DFT results

Calculations on BiHgCl₃ (P1̄, No. 2) with r²SCAN+rVV10 yield a VBM-referenced center of mass of the occupied Cl 3p partial DOS of -2.86 eV.

With r²SCAN+rVV10, we obtain for InIrCl6 (C2) a VBM-referenced center of mass of the occupied Cl 3p partial DOS of -3.21 eV.

With r²SCAN+rVV10, we obtain for CsRb₂AlS₃ (C2/m, No. 12) a VBM-referenced center of mass of the occupied S 3p partial DOS of -1.18 eV.

With r²SCAN+rVV10, we obtain for Cs₂GeI₂Br₂ (I4/mmm, No. 139) a VBM-referenced center of mass of the occupied I 5p partial DOS of -1.70 eV, an occupation n_4p per Br atom of 5.5 and a VBM-referenced center of mass of the occupied Br 4p partial DOS of -2.87 eV.

Calculations on C₄H₁₀Cl₄HfSe₂ (P2₁, No. 4) with r²SCAN+rVV10 yield a VBM-referenced center of mass of the occupied Cl 3p partial DOS of -2.09 eV.

Calculations on CeSe₂Cl₂ (C2/m, No. 12) with r²SCAN+rVV10 yield a VBM-referenced center of mass of the occupied Cl 3p partial DOS of -3.28 eV.

With r²SCAN+U, we obtain for KMgPuBr₆ (P3̄1c, No. 163) a VBM-referenced center of mass of the occupied Br 4p partial DOS of -2.05 eV.

Calculations on CsRb2PuBr6 (P21/c) with r²SCAN+U yield a VBM-referenced center of mass of the occupied Pu 5f partial DOS of -0.56 eV, an occupation n_4p per Br atom of 5.5 and a VBM-referenced center of mass of the occupied Br 4p partial DOS of -1.89 eV.

With r²SCAN+rVV10, we obtain for KTlZnCl₄ (P2₁/m, No. 11) a VBM-referenced center of mass of the occupied Zn 3d partial DOS of -5.11 eV, an occupation n_3p per Cl atom of 5.6 and a VBM-referenced center of mass of the occupied Cl 3p partial DOS of -1.51 eV.

Calculations on MnGeS₃ (P2₁/c, No. 14) with r²SCAN+rVV10 yield a VBM-referenced center of mass of the occupied S 3p partial DOS of -3.12 eV.

With r²SCAN, we obtain for AcAg5S4 (P-1) a VBM-referenced center of mass of the occupied S 3p partial DOS of -3.04 eV.

With r²SCAN+rVV10, we obtain for K2Yb2BiP (P4mm) a VBM-referenced center of mass of the occupied Bi 6s partial DOS of -10.84 eV, an occupation n_6p per Bi atom of 4.1, a VBM-referenced center of mass of the occupied Bi 6p partial DOS of -2.20 eV, an occupation n_3p per P atom of 4.1 and a VBM-referenced center of mass of the occupied P 3p partial DOS of -2.62 eV.

Calculations on RbYZnCl₆ (P3̄1c, No. 163) with r²SCAN+rVV10 yield a VBM-referenced center of mass of the occupied Cl 3p partial DOS of -1.10 eV.

With r²SCAN+rVV10, we obtain for KAgSeCl₆ (P312, No. 149) a VBM-referenced center of mass of the occupied Cl 3p partial DOS of -2.46 eV.

With r²SCAN+rVV10, we obtain for BaMgGeS₄ (Fdd2, No. 43) a VBM-referenced center of mass of the occupied S 3p partial DOS of -1.43 eV.

With r²SCAN, we obtain for iron thiogallate (FeGa₂S₄) (I4̄2m, No. 121) a VBM-referenced center of mass of the occupied S 3p partial DOS of -3.49 eV.

With r²SCAN+rVV10, we obtain for NpHIBr (R3m, No. 160) a VBM-referenced center of mass of the occupied I 5p partial DOS of -2.60 eV, an occupation n_4p per Br atom of 5.2 and a VBM-referenced center of mass of the occupied Br 4p partial DOS of -3.78 eV.

With r²SCAN, we obtain for RbLiNp₂S₄ (Cmcm, No. 63) a VBM-referenced center of mass of the occupied S 3p partial DOS of -3.27 eV.

With r²SCAN+rVV10, we obtain for Ba₃CuPaS₆ (Cc, No. 9) a VBM-referenced center of mass of the occupied Pa 5f partial DOS of -1.37 eV, an occupation n_3p per S atom of 4.9 and a VBM-referenced center of mass of the occupied S 3p partial DOS of -2.04 eV.

Calculations on SbSeS5 (P1) with r²SCAN+rVV10 yield a VBM-referenced center of mass of the occupied S 3p partial DOS of -3.12 eV.

Calculations on As₂TeSe₂ (C2/m, No. 12) with r²SCAN+rVV10 yield a VBM-referenced center of mass of the occupied Te 5p partial DOS of -2.63 eV, an occupation n_4p per Se atom of 4.3 and a VBM-referenced center of mass of the occupied Se 4p partial DOS of -2.84 eV.

Calculations on GdMgCuAs2 (P3m1) with r²SCAN yield a VBM-referenced center of mass of the occupied As 4s partial DOS of -11.18 eV, an occupation n_4p per As atom of 4.4 and a VBM-referenced center of mass of the occupied As 4p partial DOS of -3.07 eV.

With r²SCAN+U+rVV10, we obtain for Fe₂SbCl₈ (C2/m, No. 12) a VBM-referenced center of mass of the occupied Cl 3p partial DOS of -2.87 eV.

Calculations on Ge₃As₄ (P4̄3m, No. 215) with r²SCAN yield a VBM-referenced center of mass of the occupied As 4p partial DOS of -3.05 eV.